DFT results

When AlCoFe14 [Cmmm] is calculated with r2SCAN meta-GGA, the states at the Fermi level per eV per atom of its element (Fe 3d) is 0.44, the states at the Fermi level per eV per atom of its element (Co 3d) is 0.18 and the states at the Fermi level per eV per atom of its element (Al 3p) is 0.22.

When In2La3Mg7 [R-3m] is calculated with r2SCAN meta-GGA, the states at the Fermi level per eV per atom of its element (La 5d) is 1.85, the states at the Fermi level per eV per atom of its element (La 4f) is 0.12, the states at the Fermi level per eV per atom of its element (In 5s) is 0.049 and the states at the Fermi level per eV per atom of its element (In 5p) is 0.59.

We ran r2SCAN meta-GGA on CuIn3Ir2Mg3 [P-62m] and found that its states at the Fermi level per eV per atom of its element (Ir 5d) is 0.48, its states at the Fermi level per eV per atom of its element (Cu 3d) is 0.057, its states at the Fermi level per eV per atom of its element (In 5s) is 0.069 and its states at the Fermi level per eV per atom of its element (In 5p) is 0.40.

When Co7Ir3 [Amm2] is calculated with r2SCAN meta-GGA, the states at the Fermi level per eV per atom of its element (Co 3d) is 0.87 and the states at the Fermi level per eV per atom of its element (Ir 5d) is 0.79.

When Na3NpS6Zr2 [C2/m] is calculated with r2SCAN meta-GGA, the states at the Fermi level per eV per atom of its element (Np 6d) is 0.51, the states at the Fermi level per eV per atom of its element (Np 5f) is 0.29, the states at the Fermi level per eV per atom of its element (Zr 4d) is 1.27 and the states at the Fermi level per eV per atom of its element (S 3p) is 0.088.

We ran r2SCAN meta-GGA on Mo5Si2Ti [P-4m2] and found that its states at the Fermi level per eV per atom of its element (Ti 3d) is 0.43, its states at the Fermi level per eV per atom of its element (Mo 4d) is 0.52 and its states at the Fermi level per eV per atom of its element (Si 3p) is 0.11.

We ran r2SCAN meta-GGA on Ga4PtRh [I4_1/amd] and found that its states at the Fermi level per eV per atom of its element (Rh 4d) is 0.48, its states at the Fermi level per eV per atom of its element (Pt 5d) is 0.23, its states at the Fermi level per eV per atom of its element (Ga 4s) is 0.052 and its states at the Fermi level per eV per atom of its element (Ga 4p) is 0.33.

When CoCu2Sc4Zn [R-3m] is calculated with r2SCAN meta-GGA, the states at the Fermi level per eV per atom of its element (Sc 3d) is 0.75, the states at the Fermi level per eV per atom of its element (Co 3d) is 0.34, the states at the Fermi level per eV per atom of its element (Cu 3d) is 0.16 and the states at the Fermi level per eV per atom of its element (Zn 3d) is 0.013.

When InPtRhTi [I-4m2] is calculated with r2SCAN meta-GGA, the states at the Fermi level per eV per atom of its element (Ti 3d) is 0.41, the states at the Fermi level per eV per atom of its element (Rh 4d) is 0.20, the states at the Fermi level per eV per atom of its element (Pt 5d) is 0.12, the states at the Fermi level per eV per atom of its element (In 5s) is 0.003 and the states at the Fermi level per eV per atom of its element (In 5p) is 0.12.

We ran r2SCAN meta-GGA on MnAu4 [Immm] and found that its states at the Fermi level per eV per atom of its element (Mn 3d) is 0.18 and its states at the Fermi level per eV per atom of its element (Au 5d) is 0.060.

When AgIrTe4 [P2/m] is calculated with r2SCAN+rVV10, the states at the Fermi level per eV per atom of its element (Ag 4d) is 0.11, the states at the Fermi level per eV per atom of its element (Ir 5d) is 0.20, the states at the Fermi level per eV per atom of its element (Te 5s) is 0.011 and the states at the Fermi level per eV per atom of its element (Te 5p) is 0.30.

When LaCuBN [P4/nmm] is calculated with r2SCAN meta-GGA, the states at the Fermi level per eV per atom of its element (La 5d) is 0.45, the states at the Fermi level per eV per atom of its element (La 4f) is 0.12, the states at the Fermi level per eV per atom of its element (Cu 3d) is 0.16, the states at the Fermi level per eV per atom of its element (B 2p) is 0.51 and the states at the Fermi level per eV per atom of its element (N 2p) is 0.22.